DD-PBE0 on HSE06 geometries predicts that Al on Hf's site next to Ta on Hf's site in monoclinic HfO2 in P21/c (charge -1, spin 1/2, about C1 symmetry, nucleus: Hf with 7 O at 2.03 to 2.25 Å, 3.38 Å from the atom with the most spin) (remark: hardly checked against measurements for such a metal; the isotropic part lacks core polarization) has an isotropic ¹⁷⁷Hf hyperfine coupling a of 23.9 MHz and an axial ¹⁷⁷Hf hyperfine coupling b (A∥ = a + 2b) of -0.48 MHz.